formula; system; method; remark; core-level Ge 3d5/2 binding energy (from the vacuum level of the adsorbate-free surface, calibrated to one measured line) [eV]; core-level Ge 3d5/2 binding-energy shift (relative to the substrate's own line) [eV]
dimerized Ge(100) (2×1) fully covered by OH/H pairs, one per dimer, with the OH groups in line along one side of the row; "surface Ge atom (bonded to O and 2 Ge, and to F of the adsorbate; 1.5 Å below the adsorbate-free surface's top heavy atom) beside reacted NF3 (split into F2N (on Ge) and F (on Ge)), θ = 0.78 nm⁻²"; PBEsol ΔSCF on r2SCAN+rVV10 geometries; "a 3p hole stands in for the 3d one; other products may be lower"; 34.86; 0.99